OH-covered m-HfO2(-111) (terminal hydroxyls: 2.3 nm⁻², bridging hydroxyls: 2.3 nm⁻²), full inhibitor layer of aniline (bound by aniline + OH* → C6H6N* + H2O), 1.31 nm² cell, 4.6 molecules per nm² by HSE06-D3(BJ)//r2SCAN+rVV10 (remark: r2SCAN+rVV10 missed its lab check on layers' densities and losses; the full layer is unfavourable at 200 °C and 100 Pa) => mean reaction energy per molecule 0.06 eV